Within DFT-HSE06, K1 O3 Ti1 in No. 12 is found to have a calculated VBM–CBM gap of 3.37 eV.
Within DFT-HSE06, As4 La1 Sc3 in No. 65 is found to have a calculated VBM–CBM gap of 0.00 eV.
A sheet of Cl1 Cr1 S1 (bilayer, 0° twist, Cl atop Cr) was studied in DFT-HSE06, where its calculated VBM–CBM gap equals 2.35 eV.
RuO2 in P42/mnm was studied in DFT-HSE06, where its calculated VBM–CBM gap equals 0.00 eV. In experiments on it, the band gap is 0 eV (rutile, metallic, no gap).